crystal	symmetry	case	theory	remark	result	observed
monoclinic Al7Mg2Ba3	C2/m, no. 12	Cd at the Mg position (CdMg), 1 in 6	HSE06	-	substitution energy -0.10 eV	-
LuB12	Fm-3m	-	LDA	-	density of states within about 0.4 eV of the Fermi level 0.075 states/eV per atom	-
(110) tetragonal IrTa8 surface	I4/mmm, no. 139	13.7 Å film	PBEsol	-	calculated band gap 0.00 eV	-
Pb8S4Se3Te	P-1	neutral Se vacancy (site 2 of 2), 32-atom cell, from the pure elements	BEEF-vdW	doubtful: it includes the strain energy of another functional's geometry	formation energy 2.17 eV	-
HfNi4Al3	R-3m	Zn substituting for Al (8-fold site), 1 in 12	MACE-MPA-0 (machine-learned potential)	-	substitution energy 0.83 eV	-
cubic FeCo	Pm-3m, no. 221	Rh at the Fe position (RhFe), 1 in 16	MS-PBEl	doubtful: it includes the strain energy of another functional's geometry	substitution energy 0.54 eV	-
(100) monoclinic Pt6Rh2Ru surface	C2/m, no. 12	8.2 Å film	HSE06	-	work function 5.18 eV	-
Sc2ZrPd3	P4/mmm	(110) surface, 4.6 Å film	HSE06	-	calculated band gap 0.00 eV	-
LaCuO3	Pbcm	(100) surface, 8.0 Å film	HISS	-	electron affinity 3.69 eV	-
In2TiO3	Pnma	(100) surface, 12.0 Å film	r2SCAN	-	surface energy 0.31 J/m²	-
GdP	-	film with its surfaces parallel to the (001) planes, about 8 Å thick, with Zr for the outermost Gd	HSE06	-	calculated band gap 0.00 eV	-
monoclinic NbTaBiAlO8	P2, no. 3	-	PBEsol	-	volume 11.8 Å³ per atom	-
BiAs3	R-3m	-	LDA	-	calculated band gap 0.00 eV	-
monoclinic SnHfS2Te2	Cm, no. 8	neutral Sn vacancy defect (VSn) (next to 2 S and 4 Te), 36-atom cell, from the pure elements	HSE06	doubtful: it includes the strain energy of another functional's geometry	formation energy 1.55 eV	-
(100) orthorhombic Ru5Nb2Ta surface	Pbam, no. 55	10.8 Å film	r2SCAN	-	density of states within about 0.2 eV of the Fermi level 0.640 states/eV per atom	-
(100) tetragonal Au2YMg2 surface	I4/mmm, no. 139	8.1 Å film	PBEsol	doubtful	density of states within about 0.2 eV of the Fermi level 0.546 states/eV per atom	-
(10-11) hexagonal HfB2 surface	-	14.9 Å film	r2SCAN	-	work function 4.29 eV	HfB2 (P6/mmm): work function 3.85 eV
(100) monoclinic La5P4Sb surface	C2/m, no. 12	18.6 Å film	OFR2	-	density of states within about 0.2 eV of the Fermi level 0.179 states/eV per atom	-
BaSrSi	Pnma	neutral Sr vacancy, 24-atom cell	HSE06	doubtful: the moment doesn't fit the electron count, so bands are partly filled on this k-mesh	calculated widest gap near the Fermi level 0.294 eV; calculated gap between filled and empty levels 0.000 eV; net spin moment of the cell 1.5 μB; largest spin moment on one atom 0.402 μB	-
monoclinic RhIr2CoY2	C2/m, no. 12	-	PBEsol	-	density of states within about 0.4 eV of the Fermi level 0.940 states/eV per atom; shear modulus (Hill average) 78.00 GPa; Young's modulus (Hill average) 205.8 GPa; highest zone-centre vibration of the computed cell 253.6 cm⁻¹; energy of mixing from Y2Ir3Rh and Y2Co3Rh in the R-3m structure -32.75 meV/atom; Poisson's ratio (Hill average) 0.319	-
PbO2	Pnma	W substituting for Pb, 1 in 8	HSE06	doubtful: the cell isn't fully relaxed	density of states within about 0.4 eV of the Fermi level 0.049 states/eV per atom	-
Bi5Se8	F-43m	(001) surface, 6.0 Å film	LDA	-	density of states within about 0.2 eV of the Fermi level 0.417 states/eV per atom	-
Ni5Cu7	Pmm2	neutral Ni vacancy (site 4 of 5), 48-atom cell	vdW-DF2	doubtful: the result may owe much to the strain of another method's geometry	spin polarisation near the Fermi level -9.91 %; net spin moment of the cell 2.277 μB; largest spin moment on one atom 0.247 μB	-
tetragonal SnSiGe2	P-4m2, no. 115	neutral Sn vacancy defect (VSn), 32-atom cell, from the pure elements	SCAN+rVV10	doubtful: it includes the strain energy of another functional's geometry	formation energy 2.31 eV	-
Ru9Zn7Sb8	Fm-3m	-	r2SCAN	-	formation energy -0.22 eV per atom	-
(100) tetragonal InLaOSe2 surface	P4/nmm, no. 129	8.2 Å film	r2SCAN	-	calculated smallest direct gap 1.758 eV	-
LaInZnTe₃	Cmcm	substitutional B on the Zn site, 1-in-6 replacement	r2SCAN	-	lattice constant a 4.469 Å; lattice constant b 15.08 Å; lattice constant c 12.18 Å; mean distance from the doped site to its 4 nearest neighbours 2.369 Å; change in volume per atom -0.407 %	-
tetragonal AlPd2Nb	P4/mmm, no. 123	neutral Nb on the Al site (NbAl), 32-atom cell	PBEsol	-	density of states within about 0.4 eV of the Fermi level 0.685 states/eV per atom	-
rhombohedral Bi2AuK5	R-3m, no. 166	neutral K on the Au site (KAu), 32-atom cell, from the pure elements	optPBE-vdW	doubtful: it includes the strain energy of another functional's geometry	formation energy 1.55 eV	-
(101) tetragonal MoHf4Ge3 surface	I4/mcm, no. 140	4.7 Å film	r2SCAN	-	work function 3.87 eV	-
rhombohedral ZnK4P2	R-3m, no. 166	-	rSCAN	doubtful: it includes the strain energy of another functional's geometry	formation energy -0.51 eV per atom	-
SrGaSi	I41md	Ba substituting for Sr, 1 in 10	PBEsol	-	substitution energy 0.21 eV	-